First-principles data

RuCo2Ni2Si10 (I4/mmm, no. 139); MACE-MPA-0 (machine-learned potential); elastic stiffness c44: 77.56 GPa; Poisson's ratio ν_H in the Hill approximation: 0.373
Be4CdZn3Te8 (P3m1); SevenNet-l3i5 (machine-learned potential); elastic stiffness c44: 15.74 GPa; Poisson's ratio ν_H in the Hill approximation: 0.305